DFT results

Formula; Symmetry; Case; Functional; Density of states within about 0.2 eV of the Fermi energy [states/eV per atom]
Pd7Al; Fm-3m; on the lattice of Ag7Al; LDA; 1.603